Calculated properties

* HfZrTi2Ge4Si4 (C222): DFT-PBEsol V/N 15.7 A^3/atom
* PbSn3O8 (Cmmm): SevenNet-0 (machine-learned potential) compression modulus 151 GPa
* TaSiC2 (R3m), (11-20) face, 6.4-Å-thick slab: rev-vdW-DF2 theoretical minimum direct band gap 0.418 eV
* CdZnO2 (P3m1), Ga_Zn, ε_biaxial = -0.75%, strain plane (0001) in the ordered-cell basis, doping level 1/9: DFT-PBEsol ΔE_sub -1.18 eV